Computed values

When CoNiBe2 [P4/mmm] is calculated with r2SCAN+rVV10, the formation energy is -0.3 eV per atom.

We ran DFT (r2SCAN) on potassium rhodium arsenide (KRh2As2) [I4/mmm] and found that its crystallographic density Dx is 6.11 g/cm^3, its energy relative to competing phases is -123 meV per atom, its cohesion energy is 4.20 eV per atom and its Fermi-level density of states is 0.29 per eV per atom.